First-principles data

| Crystal | System | Theory | Remark | Result |
|---|---|---|---|---|
| c-boron nitride | C(N)–V(N), most favourable atomic arrangement for each defect charge | hybrid DFT (HSE06) | not checked against measurements | lowest principal value of the defect elastic dipole, q = +1, Fermi energy at the valence-band maximum (expansion positive) 6.3 eV; intermediate principal value of the force dipole tensor (elastic dipole, positive for dilation of the crystal) in the +1 charge state, EF at the valence band top 9.3 eV; largest elastic dipole eigenvalue at charge +1, Fermi energy at the valence-band maximum (positive if the lattice expands) 11.7 eV |
| aqueous [Cu(C7H3NO4)(H2O)]⁻ | distorted T-shaped, singlet, ligand bound by 1 carboxyl O and 1 ring N; ligand, in any protonation state: dipicolinate | B3LYP-D4/C-PCM with no outer waters | - | Cu–O coordination distance for the bound carboxyl group 1.961 Å; d(Cu–N_ring) 2.201 Å; distance between copper and the coordinated water oxygen 1.964 Å |